Calculated properties

DFT (PBEsol) predicts that IrCo (Pm-3m) (on the lattice of IrAl) has a density of states within about 0.2 eV of the Fermi level of 2.120 states/eV per atom, a mean Fermi velocity of 2.619 10⁵ m/s, a spin polarisation near the Fermi level of -22.58 %, an elastic constant C11 of 64.83 GPa, an elastic constant C12 of 215.3 GPa and an elastic constant C44 of 139.3 GPa.
AM05 predicts that cubic double perovskite BYNO (biaxially strained by +2.4% in the (001) plane) has a lowest optical phonon at the zone centre (negative if imaginary) of -81.60 cm⁻¹.
HSE06 hybrid DFT gives AgGaTe2 (I-42d) (-1% uniaxial strain along [110]) a computed band gap of 1.20 eV. In the lab, unstrained AgGaTe2 (chalcopyrite, I-42d) shows a band gap of 1.32 eV (direct).
PET-OMat-S (machine-learned potential) predicts that intermetallic Ti2Au2AlGa (P-4m2) has a bulk modulus of 114 GPa.
DFT (PBEsol) gives the potassium indium selenide KInSe2 (R-3m) an elastic Debye temperature of 230.5 K.
SCAN+rVV10 predicts that Ga6PAs5 (R3) has a mean electron mass of 0.05 m_e.
r²SCAN+D3(BJ) gives the rhenium niobium sulfide ReNbS4 (R3m) (same cell size and shape as ReVS4) a density of states within about 0.2 eV of the Fermi level of 0.507 states/eV per atom, a spin polarisation near the Fermi level of 40.77 % and a largest spin moment on one atom of 0.364 μB.
DFT (PBEsol) predicts that Zn2Cd2Se3Te (C2) (under biaxial strain of +1% in the (001) plane, other dimensions fixed) has a mean electron mass of 0.06 m_e.